## gaseous Hf(SiCl3)(NMe2)3, name: tris(dimethylamido)(trichlorosilyl)hafnium
ωB97M-V//ωB97X-D3(BJ) results
remark: not checked against measurements
vertical IP: 8.46 eV
adiabatic ionization potential with rearrangement of the cation: 7.41 eV
electron affinity (adiabatic): 0.46 eV
anion vertical electron detachment energy (VEDE): 1.20 eV

## gaseous ZrPh(OMe)3, name: trimethoxo(phenyl)zirconium
PBE0-D3(BJ)//ωB97X-D3(BJ) results
remark: not checked against measurements
vertical IP: 8.39 eV
adiabatic ionization potential with rearrangement of the cation: 7.57 eV

## gaseous W(O)Et4, name: tetraethyloxotungsten
ωB97M-V//ωB97X-D3(BJ) results
remark: not checked against measurements
vertical IP: 8.58 eV
adiabatic ionization potential with rearrangement of the cation: 6.88 eV
EA_vert: 0.76 eV
electron affinity (adiabatic): 1.93 eV
anion vertical electron detachment energy (VEDE): 2.15 eV

## gaseous Sc(OEt)3, name: triethoxoscandium
PBE0-D3(BJ)//ωB97X-D3(BJ) results
remark: not checked against measurements
vertical IP: 8.69 eV
first adiabatic ionization energy: 8.49 eV
EA_vert: 0.20 eV
electron affinity (adiabatic): 0.33 eV
anion vertical electron detachment energy (VEDE): 0.68 eV